Within SCAN, GaAl<sub>2</sub>P<sub>3</sub> in Immm, no. 71 is found to have a computed band gap of 0.0 eV. Within r2SCAN+D3(BJ), Y<sub>2</sub>CuZnAs<sub>2</sub>O<sub>2</sub> in P-4m2, no. 115 (+2.4% biaxial strain in the (110) plane, other dimensions held) is found to have a computed band gap of 0.0 eV. Within DFT (LDA), In<sub>2</sub>GaTe<sub>3</sub> in P-3m1, no. 164 (+1% biaxial strain in the (0001) plane) is found to have a computed band gap of 0.0 eV. AgCuMgSnTe<sub>4</sub> in I-4, no. 82 (-1% uniaxial strain along [001]) was studied in hybrid DFT (HSE06), where its computed band gap equals 0.9 eV.